First-principles data

Crystal; Case; Theory; Remark; Result
loss of one Br atom from adsorbed AlHBr2 to the Mo(110) surface, leaving AlHBr* and Br*; -; harmonic transition-state theory on RPBE//rev-vdW-DF2; "a bond is so stretched that an adsorbate may be little more than its pieces; the saddle is mainly another motion than the bond's breaking"; log10 of the backward rate constant in site⁻¹ s⁻¹ at 300 °C and unit coverages 8.1
surface reaction BN(ads) → B(ads) + N(ads) on Si-terminated NiSi2(111); -; harmonic transition-state theory on optB88-vdW//rev-vdW-DF2; "the same calculation in rev-vdW-DF2 missed its lab check on barriers; the surface itself rearranges; a lower minimum than the products' lies just after the saddle"; log10 of the backward rate constant in site⁻¹ s⁻¹ at 300 °C and unit coverages 10.2
SiF2I2* dissociation to SiFI2* + F* over the hexagonal MoSi2(10-11) surface with Si termination; -; harmonic transition-state theory on RPBE//rev-vdW-DF2; an adsorbate has partly split; log10 of the backward rate constant in site⁻¹ s⁻¹ at 300 °C and unit coverages 0.6
transfer of one chlorine atom from adsorbed Mo(NH2)Cl to the Mo/N-terminated β-Mo2N(001) surface to leave adsorbed Mo(NH2); -; harmonic transition-state theory on optB88-vdW//rev-vdW-DF2; the same calculation in rev-vdW-DF2 missed its lab check on barriers; log10 of the backward rate constant in site⁻¹ s⁻¹ at 300 °C and unit coverages 12.1
the reaction Ru(CH2CHCHCH2)(PhEt)* → Ru(cyclo[C(CHCH3)CHCHCHCHCH])(CH2CHCHCH2)* + H* on Ru(10-11); PhEt: ethylbenzene; harmonic transition-state theory on r2SCAN+rVV10//rev-vdW-DF2; "the same calculation in rev-vdW-DF2 missed its lab check on barriers; a bond is so stretched that an adsorbate may be little more than its pieces; the barrier may be far too high, as the path may not begin at the reactant's lowest pose"; log10 of the backward rate constant in site⁻¹ s⁻¹ at 300 °C and unit coverages -0.1
elementary step TiI4* + AlI3* → AlI4* + TiI3* on the Al-terminated (110) surface of γ-TiAl; -; harmonic transition-state theory on r2SCAN+rVV10//rev-vdW-DF2; "the same calculation in rev-vdW-DF2 missed its lab check on barriers; the energy of spin polarization is rev-vdW-DF2's; close to its periodic image, so may depend on the cell's size; only an estimate, as no saddle converged; the slab's lower magnetic state isn't used; a reactant or product has no intact minimum"; log10 of the backward rate constant in site⁻¹ s⁻¹ at 300 °C and unit coverages 4.9
SiBr4_ads → SiBr3_ads + Br_ads on silicon-terminated tetragonal WSi2(112); -; harmonic transition-state theory on RPBE//rev-vdW-DF2; -; "log10 of the backward rate constant in site⁻¹ s⁻¹ at 300 °C and unit coverages -4.5; log10 of the probability of reaction per surface impingement from the gas at 300 °C -9.5"
the reaction OH* → H* + O* on Si-terminated TaSi2(10-12); -; harmonic transition-state theory on rev-vdW-DF2; "this method missed its lab check on barriers; the surface itself rearranges"; log10 of the backward rate constant in site⁻¹ s⁻¹ at 300 °C and unit coverages 0.6
the reaction SiH4* + Cl* → SiH3* + HCl* on Rh(111) precovered with 6.0 Cl per nm²; 1.01 nm² cell; harmonic transition-state theory on r2SCAN+rVV10//rev-vdW-DF2; "the same calculation in rev-vdW-DF2 missed its lab check on clean surfaces' barriers; a bond is so stretched that an adsorbate may be little more than its pieces; an adsorbed state may be short-lived; the slab's lower magnetic state isn't used"; log10 of the backward rate constant in site⁻¹ s⁻¹ at 300 °C and unit coverages 5.1
CH3C(a) → CH3(a) + C(a) on the Si-terminated (111) face of the C54 polymorph of TiSi2; -; harmonic transition-state theory on RPBE//rev-vdW-DF2; the surface itself rearranges; log10 of the backward rate constant in site⁻¹ s⁻¹ at 300 °C and unit coverages 1.9
the reaction SiH2CH3* → CH3* + SiH2* on Ir(111); -; harmonic transition-state theory on r2SCAN+rVV10//rev-vdW-DF2; "the same calculation in rev-vdW-DF2 missed its lab check on barriers; only an estimate, as no saddle converged; a reactant or product has no intact minimum"; log10 of the backward rate constant in site⁻¹ s⁻¹ at 300 °C and unit coverages 8.1
Ta(CH3)_ads + H_ads -> Ta_ads + CH4_ads on Al3Ta(110) (Al-terminated); -; harmonic transition-state theory on optB88-vdW//rev-vdW-DF2; "the same calculation in rev-vdW-DF2 missed its lab check on barriers; the saddle is only one stage's, and another may be higher; DFT didn't follow the whole path"; log10 of the backward rate constant in site⁻¹ s⁻¹ at 300 °C and unit coverages 6.4
RuCl4* + AlH3* → AlH3Cl* + RuCl3* on RuAl(100) (Al termination); -; harmonic transition-state theory on rev-vdW-DF2; "this method missed its lab check on barriers; a bond is so stretched that an adsorbate may be little more than its pieces"; log10 of the backward rate constant in site⁻¹ s⁻¹ at 300 °C and unit coverages 1.3
reaction chain-C6* → CCCCC* + C* on Co/Si-terminated CoSi(100); chain-C6: a chain of bare carbon atoms; harmonic transition-state theory on r2SCAN+rVV10//rev-vdW-DF2; "the same calculation in rev-vdW-DF2 missed its lab check on barriers; the surface itself rearranges; the barrier may be far too high, as the path may not begin at the reactant's lowest pose; the slab's lower magnetic state isn't used"; log10 of the backward rate constant in site⁻¹ s⁻¹ at 300 °C and unit coverages 8.7
loss of one CH3CH(CH2)CH3 ligand from Ti(CH3CH(CH2)CH3)(CH3)Cl2* to form Ti(CH3)Cl2* and CH3CH(CH2)CH3* on aluminum-terminated Al3Ti(110); -; harmonic transition-state theory on r2SCAN+rVV10//rev-vdW-DF2; "the same calculation in rev-vdW-DF2 missed its lab check on barriers; may include the slab's own magnetism"; log10 of the backward rate constant in site⁻¹ s⁻¹ at 300 °C and unit coverages 9.8
reaction Al(iPr-amd)I2* → Al(iPr-amd)I* + I* on Al/Co-terminated CoAl(110); iPr-amd: N,N'-diisopropylacetamidinate; harmonic transition-state theory on RPBE//rev-vdW-DF2; "a bond is so stretched that an adsorbate may be little more than its pieces; the program warned about an electronic state"; log10 of the backward rate constant in site⁻¹ s⁻¹ at 300 °C and unit coverages 6.5
loss of one F atom from adsorbed Al(CH3)2F to the W(110) surface, leaving Al(CH3)2* and F*; -; harmonic transition-state theory on rev-vdW-DF2; this method missed its lab check on barriers; "log10 of the backward rate constant in site⁻¹ s⁻¹ at 300 °C and unit coverages 11.4; log10 of the probability of reaction per surface impingement from the gas at 300 °C 0.0"
SiClI* -> SiCl* + I* on δ-Ni2Si(100) with Ni termination, in the b < a < c setting; -; harmonic transition-state theory on optB88-vdW//rev-vdW-DF2; "the same calculation in rev-vdW-DF2 missed its lab check on barriers; the saddle has no imaginary mode on a rigid slab"; log10 of the backward rate constant in site⁻¹ s⁻¹ at 300 °C and unit coverages 7.0
reaction Al(hfac)I* → AlI* + hfac* on Al-terminated θ-CuAl2(001); hfac: hexafluoroacetylacetonate; harmonic transition-state theory on r2SCAN+rVV10//rev-vdW-DF2; "the same calculation in rev-vdW-DF2 missed its lab check on barriers; the surface itself rearranges; the saddle has no imaginary mode on a rigid slab"; log10 of the backward rate constant in site⁻¹ s⁻¹ at 300 °C and unit coverages 9.3
decomposition SiH3F* → SiH2F* + H* over Si-terminated PtSi(011), indexed with b < a < c; -; harmonic transition-state theory on RPBE//rev-vdW-DF2; -; "log10 of the backward rate constant in site⁻¹ s⁻¹ at 300 °C and unit coverages -2.3; log10 of the probability of reaction per surface impingement from the gas at 300 °C -8.2"
loss of one H atom from adsorbed CoH(PF3)2 to the Co(0001) surface, leaving Co(PF3)2* and H*; -; harmonic transition-state theory on optB88-vdW//rev-vdW-DF2; "the same calculation in rev-vdW-DF2 missed its lab check on barriers; a bond is so stretched that an adsorbate may be little more than its pieces; a ligand is bound by another atom than usual"; log10 of the backward rate constant in site⁻¹ s⁻¹ at 300 °C and unit coverages 7.5